First-principles data

Cd₂HgS₂Te in Cm by CAM-B3LYP -> calculated electronic band gap 3.46 eV
Ag3NbS2Se2 in Cmm2 by vdW-DF-C09 -> calculated direct band gap 1.835 eV